PBEsol predicts that rhombohedral ScIn2GaO6 (No. 146) ((10-10) in-plane biaxial strain of +1.5%) has a strain energy Es of 3.865 meV atom⁻¹ and a mean biaxial stress (tension positive) of 3.780 GPa. r2SCAN+D3(BJ) predicts that NaSr2LaTi4O12 (P-42m) (+0.8% biaxial strain in the (001) plane) has a strain energy Es of 1.541 meV atom⁻¹ and a mean biaxial stress (tension positive) of 2.656 GPa.